First-principles data

| Formula | Symmetry | Case | Functional | Remark | Result | experiment |
|---|---|---|---|---|---|---|
| monoclinic Ba₅Nb₅O₁₄ | No. 10 | - | r2SCAN | - | net moment 0.00 μB/atom | - |
| NbVZn4Ga2 | P4/mmm | - | r2SCAN | - | net moment 0.00 μB/atom | - |
| monoclinic La₃CuO₆ | No. 10 | - | r²SCAN+U | - | bulk modulus 128 GPa | - |
| monoclinic Li₂CuO₃ | No. 12 | - | r²SCAN+U | - | energy of formation -1.28 eV/atom | - |
| hexagonal SrBe₄ZrO₇ | No. 186 | (112̄0) facet | r2SCAN | - | ionization energy 7.07 eV | - |
| AlNbO3 | Pca21 | - | HSE06 | - | calculated band gap 1.79 eV | - |
| orthorhombic TaW₂TcS₈ | No. 63 | - | HSE06+D3 | - | net moment 0.00 μB/atom | - |
| orthorhombic LiY₂AlB₈ | No. 38 | (1 0 0) facet | PBEsol | - | surface energy 2.31 J/m2 | - |
| NaGaSb4 | Pnma | temperature: 600, bands: hse06, carriers: electrons, doping: 19 | AMSET without the carriers' screening of phonons (r²SCAN's bands fitted to HSE06's, with spin-orbit coupling) | - | mobility of electrons at 600 K by AMSET 71 cm²/(V s); mobility of electrons at 600 K by AMSET along the second-best axis 89 cm²/(V s); share of polar phonons in the pure crystal's scattering of electrons at 600 K 87 %; rate at which polar phonons scatter electrons in the pure crystal at 600 K 53.8 per ps; mobility with 10¹⁹ electrons per cm³ at 600 K by AMSET 58 cm²/(V s); conductivity with 10¹⁹ electrons per cm³ at 600 K by AMSET 94 S/cm | - |
| orthorhombic LiGa₆Si | No. 36 | (1 1 0) facet | r²SCAN+rVV10 | perhaps lowered by a distortion | surface energy 1.09 J/m2 | - |
| rhombohedral Be₂ScTaO₆ | No. 148 | - | HSE06 | - | calculated band gap 5.50 eV | - |
| M'-YTaO₄ | - | - | r²SCANh | - | electronic permittivity 4.13; lowest optical vibration at Γ 122 cm⁻¹; highest vibration at Γ, with the longitudinal shift 845 cm⁻¹ | - |
| 2H-MoSe2 | P63/mmc | - | r²SCAN+rVV10 | - | shear modulus 35 GPa; Young's modulus 85 GPa | - |
| tetragonal Rb₂K₄O | No. 139 | (1 0 3) facet | r2SCAN | - | surface energy 0.12 J/m2 | - |
| SnSb2Te4 | R3m | - | r²SCAN+rVV10 | - | density 6.34 g/cm³; energy above competing phases 8 meV/atom; cohesive energy 2.89 eV/atom; states at Fermi level 0.02 per eV per atom | SnSb2Te4 (trigonal, R-3m): density = 6.493 g/cm³ (calculated from lattice parameters) |
| K5AlO4 | Pna21 | - | a learned potential, on a structure that the potential relaxed and DFT didn't | - | volume by a learned potential, on a structure that it relaxed and DFT didn't 18.96 Å³ per atom; formation energy by a learned potential, on a structure that it relaxed and DFT didn't -1.892 eV per atom; energy above rivals by a learned potential, on a structure that it relaxed and DFT didn't 65 meV per atom | - |
| tetragonal Ba₃SiO | No. 140 | - | r2SCAN | - | net moment 0.00 μB/atom | - |
| tetragonal CrGeAsO₆ | No. 102 | - | r²SCAN+U | - | density 5.78 g/cm³; energy above competing phases 10 meV/atom | - |
| CoReN2 | P63/mmc | - | r2SCAN | - | largest atomic moment 1.88 μB; magnetisation 0.00 T; size of the spin polarisation at Fermi level 0.00 %; lead of parallel spins over the best other order -61 meV per magnetic atom | - |
| trigonal AcGaN₂ | No. 152 | - | G0W0 with the Wannier-Mott model (from r²SCAN) | - | energy of the lowest direct exciton by G0W0 and the Bethe-Salpeter equation 3.21 eV | - |
| TiAl9 | Cmmm | (151) surface | r2SCAN | - | work function 4.17 eV | - |
| trigonal KSi₂ | No. 164 | - | optB86b-vdW | - | density 2.09 g/cm³; energy above competing phases 72 meV/atom; states at Fermi level 0.37 per eV per atom | - |
| tetragonal Pb₁₂Bi₂Se₁₅ | No. 87 | - | r²SCAN+rVV10, without spin-orbit coupling, averaged at 300 K, over all directions | - | mean hole mass 0.29 mₑ | - |
| NiSb3 | Im-3 | - | r2SCAN | - | volume 24.2 Å³/atom | - |